Calculated properties

rev-vdW-DF2 run on SiO₂(101) (α-cristobalite, 4.9 single silanols/nm²), band of the O-H stretch of OH bonded to Hf (the highest in wavenumber of 3 such; one mode per cell) at the reacting site before the step Hf-O-H* + ZnEt2 → Hf-O-ZnEt* + C2H6 (earlier: HfCl4 binds at O-H and loses Cl as HCl, then H2O replaces the grafted group's Cl with OH, releasing HCl (three times)), 1.6 nm² supercell finished: mean length of the stretching bonds = 0.964 Å
r²SCAN+rVV10//rev-vdW-DF2 run on the reaction Ni(CH2CHCH2)2(g) + AlI3(g) + 5/2 H2(g) → NiAl(s) + 2 CH3CHCH2(g) + 3 HI(g) (remark: this method missed its lab check, putting depositions too far uphill) finished: electronic reaction energy = -0.23 eV, reaction free energy with each gas at 1 bar (200 °C) = -0.70 eV, reaction free energy with each gas at 1 bar (300 °C) = -0.82 eV, reaction free energy with each gas at 1 bar (400 °C) = -0.93 eV
LAK on r²SCAN geometries run on amorphous In-Ga-Zn-O (In:Ga:Zn = 2:3:1), Ga atom (bonded to 4 O; 3.43 Å from the defect) at an O vacancy with one H 2.0 Å away (charge -1; as H on metal; the missing O was bonded to 1 In and 2 Ga; the metals nearest to the vacant site are In at 1.5 Å, Ga at 2.0 Å, Ga at 2.6 Å, Zn at 3.3 Å and Ga at 3.4 Å) (remark: such values missed their lab check; a learned potential made the glass; it may ionize in a larger cell; metals trap two of the electrons, and in HSE06 such forms are almost never as stable as charge +1) finished: quadrupole coupling C_Q of ⁷¹Ga = 9.6 MHz
r2SCAN meta-GGA run on amorphous oxide of In and Zn in the atomic ratio 1:5, O atom (bonded to 1 In and 4 Zn; 3.97 Å from the defect) at interstitial H (charge +1; as a hydroxyl; nearest metals Zn at 2.2 Å, Zn at 2.4 Å, Zn at 2.5 Å, Zn at 2.6 Å and Zn at 3.0 Å) (remark: such values missed their lab check; a learned potential made the glass; includes a lasting rearrangement of the glass) finished: quadrupole coupling C_Q of ¹⁷O = -2.24 MHz, field-gradient asymmetry η = 0.67
RPBE//r²SCAN+rVV10 run on rearranged form of hydroxylated tetragonal SrTiO3(001), SrO-ended, with OH that bridge two Sr and lattice OH, after adsorbing 3.3 HCl per nm², removal of one surface atom as SrCl2(g), 1.21 nm² cell (remark: not checked against measurements; a rebuilt layer, which a real surface needn't reach; an upper bound) finished: removal energy (at the easiest site found, with any ligands taken from the surface) = 2.73 eV
HSE06 on r²SCAN+rVV10 geometries run on tetragonal (P42/nmc) HfO2 with Mg on 6.25% of the cation sites and W on 6.25% of the cation sites, stress-free, one quasi-random Hf28Mg2W2O64 cell (remark: not checked against measurements; the tetragonal cell is distorted, and is tetragonal only on average) finished: calculated band gap (counting any defect levels) = 4.35 eV
G₀W₀@r²SCAN + r²SCAN relaxation energies run on rutile MgF₂ (P4₂/mnm, tetragonal), iridium replacing magnesium (remark: spin-orbit coupling matters here, and is left out; less sure for a partly filled d or f shell; an unsure finite-size correction; the host's gap may be too narrow; not converged with the cell's size; not checked against measurements) finished: transition level above valence band (+2/+1) = 3.47 eV
RPBE//r²SCAN+rVV10 run on adsorbate-free β-Ga₂O₃(010), reaction GaCl3(CO)* + CO(g) → GaCl3(CO)2* at a top Ga atom (originally bonded to 3 O), surface unit cell of 1.37 nm² (remark: not checked against measurements; a state may be metastable; the surface is metastable, as it has a lower form) finished: reaction energy of the ligand's uptake = 0.41 eV